Computed values

According to TASK, orthorhombic AuLiS (Fddd, no. 70) has a calculated TASK lowest direct band gap minus fundamental band gap of 0.02 eV.
According to TASK, hexagonal CsF6NaSn2 (P63mc, no. 186) has a calculated TASK lowest direct band gap minus fundamental band gap of 0.46 eV.
According to TASK, tetragonal BaMoO4 has a calculated TASK lowest direct band gap minus fundamental band gap of 0.00 eV.
At the TASK level, monoclinic O3Pm2 (remark: 4f levels left out) shows a calculated TASK lowest direct band gap minus fundamental band gap of 0.12 eV.
According to TASK, orthorhombic C2LiN3Si4 (Cmc21, no. 36) has a calculated TASK lowest direct band gap minus fundamental band gap of 0.00 eV.
At the TASK level, monoclinic AlCaO4Y (C2/m, no. 12) shows a calculated TASK lowest direct band gap minus fundamental band gap of 0.68 eV.
According to TASK, monoclinic Na3YCl6 (P21/c) has a calculated TASK lowest direct band gap minus fundamental band gap of 0.05 eV.
According to TASK, rhombohedral Lu3O6Sc (R-3, no. 148) has a calculated TASK lowest direct band gap minus fundamental band gap of 0.00 eV.